{"compound": "CuBiSF2(100)", "space_group": "Cmcm", "system": "7.7 Å film", "method": "DFT (r2SCAN)", "electron affinity [eV]": 3.4}
{"compound": "AlBN2", "space_group": "P-4m2", "system": "(100) surface, 12.6 Å film", "method": "vdW-DF3-opt2", "electron affinity [eV]": 3.5}
{"compound": "ZrF4 (zirconium(IV) fluoride)", "system": "neutral Vac_Zr defect in a sheet, 40-atom cell", "method": "optB88-vdW", "electron affinity [eV]": 9.4}
{"compound": "B3NPAs(010)", "space_group": "Cm", "system": "5.9 Å film", "method": "r2SCAN+D4", "electron affinity [eV]": 4.2}